Calculated properties

r²SCAN+rVV10 predicts that the reaction H(g) + F* → HF(g) (abstraction by a radical) at a surface C atom on otherwise H-terminated diamond(001)-(2×1) surface (neighbouring C atom carrying H, lateral cell area 1.01 nm²) has a q<sub>Bader</sub> of the reacting C atom at the TS of 0.17 e, a q<sub>Bader</sub> of the reacting F atom at the TS of -0.60 e and a q<sub>Bader</sub> of the reacting H atom at the TS of 0.16 e.

r²SCAN+rVV10 predicts that the reaction O-AlMe(OiPr)* + O3 → O-AlMe(OCMe2-OOOH)* (oxidant's insertion; following O-H* + AlMe2(OiPr) → O-AlMe(OiPr)* + CH4; the grafted Al is bonded to one O and one OH of the surface) on hydroxylated α-Al<sub>2</sub>O<sub>3</sub>(0001) surface (15.3 bridging OH nm⁻²) (1.37 nm² supercell) has a q<sub>Bader</sub> of the reacting C atom at the TS of 0.62 e and a q<sub>Bader</sub> of the reacting H atom at the TS of 0.17 e.